Computed values

| Compound | Space group | System | Theory | Remark | Result |
|---|---|---|---|---|---|
| B4NP2As | P3m1 | - | r2SCAN | doubtful: the gap is so narrow that the bands may be inverted | electron effective mass 0.27 m_0 |
| Pt4AgPdPb2 | I4/mmm | - | HSE12s+SOC | - | average volume per atom 17.1 Å³ per atom |
| SnZrO3 | P4mm | - | MACE-MPA-0+D3(BJ) (machine-learned potential) | - | average volume per atom 14.9 Å³ per atom |
| Mn3Ir2PdNi6 | Pmm2 | - | HSE06 | - | net magnetic moment μ 1.44 μB per atom |
| RuAu5 | C2/m | - | PBEsol | - | average volume per atom 16.4 Å³ per atom |
| BaMnNiAs2 | I-4m2 | spin spiral with a rotation angle of 120° | LDA | - | electronic density of states near the Fermi level (within about 0.4 eV) 0.710 states/eV per atom; largest local magnetic moment (spin contribution) 0.000 Bohr magnetons; energy relative to the ferromagnetically initialized state 0.000 meV per Mn atom |
| Mo3S3Se2Te | P3m1 | - | HSE06+D3(BJ) | doubtful: it includes the strain energy of another functional's geometry | formation energy -0.78 eV atom⁻¹ |
| CrPtF6 | P-1 | in the CuPtF6 lattice | HISS | - | theoretical Eg 3.67 eV |
| Fe4PtPdNi2 | Cmmm | at 2.5 GPa | PBEsol | - | electronic density of states near the Fermi level (within about 0.2 eV) 0.606 states/eV per atom; DOS spin polarization near EF -44.44 %; largest local magnetic moment (spin contribution) 2.683 Bohr magnetons; orbital moment m_orb of the most strongly magnetic element 0.050 Bohr magnetons |
| Cu2HgGeSeS2Te | Cm | - | BEEF-vdW | - | formation energy -0.20 eV atom⁻¹ |
| ScPt2Hg | P4/mmm | - | PBEsol | - | electronic density of states near the Fermi level (within about 0.2 eV) 0.504 states/eV per atom; mean Fermi speed 4.834 10⁵ m/s |
| HfMo2S8 | P-3m1 | - | rev-vdW-DF2 | doubtful: it relaxed to a cell whose proportions differ from the given one's by over 8% | formation energy -0.59 eV atom⁻¹ |
| ZrP2O6Cl2 | P-3m1 | - | SevenNet-0+D3(BJ) (machine-learned potential) | - | average volume per atom 16.1 Å³ per atom |
| CuAl2-type AgIn2 | - | +1.5% strain along the [110] axis, no transverse cell relaxation | MACE-MPA-0 (machine-learned potential) | - | elastic strain energy 0.943 meV per atom; σ_uniaxial (tensile > 0) 0.838 GPa |
| YRu3AlSn | P-6m2 | - | HSEsol | doubtful | electronic density of states near the Fermi level (within about 0.2 eV) 0.606 states/eV per atom |
| RbLiZnS2 | I-4m2 | - | AM05 | - | average volume per atom 21.2 Å³ per atom |